At the r2SCAN+rVV10 level, a bilayer of MoSiGeN4 (N-Si-N-Mo-N-Ge-N from the bottom) on WSi2N4 sliding from AbBcBbA BcCaCcB to AbBcBbA CaAbAaC stacking (sites lettered from the bottom, anions in capitals, strained to a common lattice) (remark: not checked against measurements) shows an interlayer binding energy (in AbBcBbA BcCaCcB stacking) of 26.95 meV/Å², a sliding barrier (out of AbBcBbA BcCaCcB stacking) of 13.46 meV per unit cell, a sliding barrier per area (out of AbBcBbA BcCaCcB stacking) of 1.827 meV/Å², a sliding barrier (out of AbBcBbA CaAbAaC stacking) of 13.40 meV per unit cell and a peak interlayer shear stress (out of AbBcBbA BcCaCcB stacking) of 549 MPa.
At the DD-PBE0 on HSE06 geometries level, Co on Mg's site in MgO (Fm-3m) (charge -1, spin 1, about Oh symmetry, nucleus: O with 5 Mg at 2.01 to 2.08 Å and 1 Co at 2.21 Å, 2.21 Å from the atom with the most spin, mean of 6 alike) shows an isotropic hyperfine parameter a for ¹⁷O of -14.7 MHz, a uniaxial hyperfine constant b of the oxygen-17 nucleus (A∥ = a + 2b) of -2.47 MHz, a ¹⁷O quadrupolar coupling constant C$_Q$ of -0.44 MHz and an atomic spin population (Voronoi partitioning) of 0.015 electrons.
At the PBEsol ΔSCF on r2SCAN+rVV10 geometries level, a C atom (bonded to H and 2 C; one of 6 alike) of intact adsorbed Mg(EtCp)2 on (0001)-oriented α-Al$_2$O$_3$ with its surface hydroxylated to 15.3 bridging OH per nm² (coverage 0.73 per nm²) (remark: its lab check passed, but had no case like this; partly dissociated, with a bond stretched by over 18%) shows a binding energy E$_b$ of the carbon 1s level with respect to the vacuum level of the surface without adsorbates (calibrated to one measured line) of 286.92 eV.
According to HSE06 on r2SCAN+rVV10 geometries, monoclinic (P21/c) ZrO2 with In on 6.25% of the cation sites and compensating vacancies on 1.56% of the O sites (clamped to the polar phase's (111) plane at +2% biaxial strain, in its own lowest orientation, one quasi-random Zr30In2O63 cell) (remark: not checked against measurements) has an E$_{HOMO}$ − E$_{HOMO}$(polar Pca2_1 film), anion-aligned of -0.18 eV and a ΔE$_{CBM}$ vs polar Pca21 film (anion alignment) of -0.38 eV.
At the PBEsol level, the band of the twist of NH2 bonded to Hf and Si (mixed with the wag of NH2 bonded to Hf and Si; 2 modes per cell) at the reacting site after the step N-H* + HfCl4 → N-HfCl3* + HCl on NH$_2$/NH-terminated β-Si$_3$N$_4$(0001) (6.0 NH$_2$ nm⁻², 6.0 NH nm⁻²) (1.5 nm² cell) (remark: not checked against measurements; the product may have lower forms; rough, from few k-points) shows an in-plane infrared intensity I$_x$ + I$_y$ per cell of 220 km/mol.
According to r2SCAN, an O atom (bonded to 1 In, 2 Ga and 1 Zn; 2.12 Å from the defect) at interstitial H (charge +1; as a hydroxyl; nearest metals In at 2.5 Å, In at 2.5 Å, Ga at 2.5 Å, Ga at 2.5 Å and In at 2.9 Å) in a-InGaZnO (In:Ga:Zn = 2:1:1) (remark: not checked against measurements; a learned potential made the glass; without the cell's charged background, about 0.2 eV higher per unit of positive charge; with the core hole its sign may differ) has an O 1s binding energy shift without final-state effects, relative to the O average in the defect-free film of 0.75 eV and a ΔE$_B$(O 1s, initial state) with respect to the same site in the defect-free cell of 0.14 eV.
At the RPBE//rev-vdW-DF2 level, the formation of CH$_3$* and SiH$_3$* from SiH$_3$CH$_3$* on the Si-terminated (111) face of CoSi$_2$ precoated with silicon at 16.1 at./nm² (1.12 nm² cell) (remark: not checked against measurements) shows a reaction energy relative to isolated adsorbed species, without coadsorbate interactions of -0.80 eV.
At the r2SCAN+rVV10 level, the reaction Si-C + HBr → Si-Br + H-C of one molecule with one Si-C bond in H-free amorphous silicon oxycarbide with 9 at.% C (Si$_{42}$C$_{10}$O$_{64}$ model) (at one 1.97 Å bond picked for a low product, with the attacked Si bonded to 3 O and 1 C, and the leaving C to 4 Si at angles of 100°, 110° and 111° to the bond, before the molecule comes) (remark: the glass is a bond-switching model) shows a QTAIM charge of the attacked Si center of 3.12 e and an atoms-in-molecules (AIM) net charge of the leaving carbon of -2.72 e.
According to PBEsol on r2SCAN+rVV10 geometries, a ferroelectric Pca2_1 ZrO$_2$(001) film sandwiched between Ti-terminated TiN(111) electrodes under short-circuit conditions (8 cation planes thick, rock-salt TiN strained to fit the film, abrupt single-domain model, polarization counted from cubic fluorite, with 1/2 O added for each outermost cation at its top interface) (remark: not checked against measurements) has an up-polarity energy with respect to down polarity of -0.07 J/m2.
At the r2SCAN with semicore states level, an O atom (bonded to 3 In and 1 Zn at 1.93 to 2.27 Å) in a-InZnO (In:Zn = 2:1) (defect-free, quenched sample 4) (remark: such values missed their lab check; a learned potential made the glass) shows a C_Q (e²qQ/h) of ¹⁷O of -2.64 MHz.
At the r2SCAN+rVV10 level, the band of the rock of CH3 bonded to N (the 3rd highest in wavenumber of 3 such; 6 modes per cell) at the reacting site after the step Ge-H* + Hf(NMe2)4 → Ge-Hf(NMe2)3* + HNMe2 on dimerized Ge(100) slab (2×1 reconstruction, one terminal H per dimer atom) (1.3 nm² cell) (remark: not checked against measurements; the product may have lower forms) shows a per-cell infrared absorption intensity for light polarized normal to the surface of 2.3 km/mol.
According to r2SCAN on HSE06 geometries, the gallium-germanium pair (Ga$_{\mathrm{Al}}$–Ge$_{\mathrm{Al}}$) in w-AlN (charge 0, spin 1/2, about Cs symmetry, nucleus: Ge with 4 N at 1.96 to 1.99 Å, part of the defect and with the most spin) (remark: this charge is never the stable one; the isotropic part lacks core polarization) has an isotropic component of the germanium-73 hyperfine tensor of -544 MHz and a uniaxial part (A∥ − A$_{iso}$)/2 of the Ge-73 hyperfine tensor of -8.39 MHz.